Computed values

With r²SCAN, we obtain for Ru at the coincidence interface of Cu(111) with W(110) (substituting on the most compressed Cu site, one solute atom per 1.11 nm², matched at 10:8 surface cells, rotated by 5.3°, W strained by -0.3% and -2.3%) (remark: not checked against measurements; an idealized interface, with no sites tried inside the W) a solute binding energy relative to a substitutional site in bulk Cu, negative if bound of 0.02 eV. With r²SCAN, we obtain for Hf at the Cu/TaN coincidence phase boundary, (111) plane of Cu against the Ta-terminated (0001) plane of WC-type TaN (substituting on the most open Cu site, one solute atom per 0.66 nm², matched at 4:3 surface cells, rotated by 30°, TaN strained by -0.6% and -0.6%) (remark: not checked against measurements; an idealized interface, with no sites tried inside the TaN) a solute binding energy relative to a substitutional site in bulk Cu, negative if bound of -0.16 eV. Calculations on W at the Cu(111)/bilayer graphene coincidence interface (substituting on the most open Cu site, one solute atom per 0.66 nm², matched at 12:13 surface cells, rotated by 16.1°, graphene strained by -1.5% and -1.5%) with r²SCAN+rVV10 (remark: not checked against measurements; an idealized interface, with no sites tried inside the graphene) yield a solute binding energy relative to a substitutional site in bulk Cu, negative if bound of 0.55 eV. Calculations on Nb-doped Cu Σ5 (310)[001] symmetric tilt grain boundary (fcc) (substituting on the most compressed Cu site, one solute atom per 0.81 nm²) with r²SCAN (remark: this method missed its lab check) yield a solute binding energy relative to a substitutional site in bulk Cu, negative if bound of 0.34 eV. With r²SCAN, we obtain for In at the coincidence interface of Cu(111) with Al-terminated wurtzite AlN(0001) (substituting on the most compressed Cu site, one solute atom per 0.72 nm², matched at 13:9 surface cells, rotated by 13.9°, AlN strained by -2.2% and -2.2%) (remark: not checked against measurements; an idealized interface, with no sites tried inside the AlN) a solute binding energy relative to a substitutional site in bulk Cu, negative if bound of 0.11 eV. Calculations on P at the Cu(111)/h-BN interface (coherent, 2 BN layers) (one solute atom per 0.66 nm², matched at 1:1 surface cells, rotated by 0°, BN strained by 0.7% and 0.7%) with r²SCAN+rVV10 (remark: not checked against measurements; an idealized interface, with no sites tried inside the BN) yield a segregation energy at the most stable site, relative to a substitutional site in bulk Cu (negative = favorable segregation) of -1.03 eV. With r²SCAN, we obtain for Hf at the coincidence interface of Cu(111) with Ta-terminated trigonal Ta2N(0001) (substituting on the most compressed Cu site, one solute atom per 0.72 nm², matched at 13:9 surface cells, rotated by 13.9°, Ta2N strained by -1.2% and -1.2%) (remark: not checked against measurements; an idealized interface, with no sites tried inside the Ta2N) a solute binding energy relative to a substitutional site in bulk Cu, negative if bound of 0.27 eV. With r²SCAN, we obtain for Bi at the coincidence interface of Cu(001) with TiN(001) (substituting for Cu 1.4 Å from the interface plane, one solute atom per 0.83 nm², matched at 13:9 surface cells, rotated by 33.7°, TiN strained by 1.5% and 1.5%) (remark: not checked against measurements; an idealized interface, with no sites tried inside the TiN) a solute binding energy relative to a substitutional site in bulk Cu, negative if bound of -1.02 eV. Calculations on Ir solute at the CSL-matched Cu(111)‖Ru(0001) interface (one solute atom per 0.72 nm², matched at 13:12 surface cells, rotated by 16.1°, Ru strained by -2.7% and -2.7%) with r²SCAN (remark: not checked against measurements; an idealized interface, with no sites tried inside the Ru) yield a segregation energy at the most stable site, relative to a substitutional site in bulk Cu (negative = favorable segregation) of -0.17 eV. With r²SCAN, we obtain for Sn at the coincidence interface of Cu(111) with Mo(110) (one solute atom per 1.11 nm², matched at 10:8 surface cells, rotated by 5.3°, Mo strained by 0.3% and -1.7%) (remark: not checked against measurements; an idealized interface, with no sites tried inside the Mo) a segregation energy at the most stable site, relative to a substitutional site in bulk Cu (negative = favorable segregation) of -0.40 eV.